{"formula": "wurtzite GaN alloyed with Zn and Ti at 8.33% and 8.33% of the cation sites, respectively", "case": "stress-free, one quasi-random Ga40Zn4Ti4N48 cell, single domain", "xc": "DFT-LDA", "remark": "the same calculation in r2SCAN+rVV10 missed its lab check", "piezoelectric constant d33 [pm/V]": 3.7, "piezoelectric constant d31 [pm/V]": -1.8, "piezoelectric constant d15 [pm/V]": -3.1, "piezoelectric constant d33,f of a clamped film (along c) [pm/V]": 2.62}
{"formula": "wurtzite AlN with Mg on 18.8% of the cation sites and compensating vacancies on 6.25% of the N sites", "case": "stress-free, one quasi-random Al39Mg9N45 cell, single domain", "xc": "DFT-LDA", "remark": "the same calculation in r2SCAN+rVV10 missed its lab check", "piezoelectric constant d33 [pm/V]": 12.9, "piezoelectric constant d31 [pm/V]": -4.6, "piezoelectric constant d15 [pm/V]": -3.9, "piezoelectric constant d33,f of a clamped film (along c) [pm/V]": 8.80}
{"formula": "Lu-substituted wurtzite Al0.67Sc0.33N (16.7% cation-site substitution)", "case": "stress-free, one quasi-random Al24Sc16Lu8N48 cell, single domain", "xc": "HSE", "remark": "the same calculation in r2SCAN+rVV10 missed its lab check", "piezoelectric constant d33 [pm/V]": 51.4, "piezoelectric constant d31 [pm/V]": -18.4, "piezoelectric constant d15 [pm/V]": -1.7, "piezoelectric constant d33,f of a clamped film (along c) [pm/V]": 19.87}
{"formula": "B-substituted wurtzite GaN (12.5% cation-site substitution)", "case": "stress-free, one quasi-random Ga42B6N48 cell, single domain", "xc": "r2SCAN+rVV10", "remark": "this method missed its lab check; functionals disagree widely", "piezoelectric constant d33 [pm/V]": 1.1, "piezoelectric constant d33,f of a clamped film (along c) [pm/V]": 0.69}
{"formula": "polar orthorhombic (Pca21) Hf0.5Zr0.5O2 with Ce on 18.8% of the cation sites", "case": "stress-free, one quasi-random Hf13Zr13Ce6O64 cell, single domain, axis 1 the long one and 3 along the polarization as counted from fluorite", "xc": "GGA-PBEsol", "remark": "not checked against measurements", "piezoelectric constant d33 [pm/V]": -2.3, "piezoelectric constant d31 [pm/V]": -0.8, "piezoelectric constant d32 [pm/V]": -2.2, "piezoelectric constant d15 [pm/V]": -1.1, "piezoelectric constant d24 [pm/V]": 9.9, "piezoelectric constant d33,f of a clamped film (along c) [pm/V]": -3.42}
{"formula": "wurtzite Al0.67Sc0.33N with substitutional Be on 12.5% of cations, charge-compensated by N vacancies on 4.17% of the N sublattice", "case": "stress-free, one quasi-random Al26Sc16Be6N46 cell, single domain", "xc": "DFT-LDA", "remark": "the same calculation in r2SCAN+rVV10 missed its lab check", "piezoelectric constant d33 [pm/V]": 41.8, "piezoelectric constant d31 [pm/V]": -14.2, "piezoelectric constant d15 [pm/V]": -1.7, "piezoelectric constant d33,f of a clamped film (along c) [pm/V]": 19.55}
{"formula": "polar orthorhombic (Pca21) HfO2 with Zr on 75% of the cation sites, with the dopants filling adjacent cation planes in turn, normal to the polar phase's c axis", "case": "stress-free, Zr24Hf8O64 cell, single domain, axis 1 the long one and 3 along the polarization as counted from fluorite", "xc": "GGA-PBEsol", "remark": "not checked against measurements", "piezoelectric constant d33 [pm/V]": -2.4, "piezoelectric constant d31 [pm/V]": -2.3, "piezoelectric constant d32 [pm/V]": -2.7, "piezoelectric constant d15 [pm/V]": -2.9, "piezoelectric constant d24 [pm/V]": 9.0, "piezoelectric constant d33,f of a clamped film (along c) [pm/V]": -4.04}
{"formula": "polar orthorhombic (Pca2_1) HfO2, Si on 6.25% of cation sites, uncompensated O vacancies on 1.56% of O sites", "case": "stress-free, one quasi-random Hf30Si2O63 cell, single domain, axis 1 the long one and 3 along the polarization as counted from fluorite", "xc": "r2SCAN+rVV10", "remark": "not checked against measurements", "piezoelectric constant d33 [pm/V]": -3.1, "piezoelectric constant d31 [pm/V]": -4.5, "piezoelectric constant d32 [pm/V]": -0.6, "piezoelectric constant d15 [pm/V]": -6.5, "piezoelectric constant d24 [pm/V]": 9.4, "piezoelectric constant d33,f of a clamped film (along c) [pm/V]": -4.47}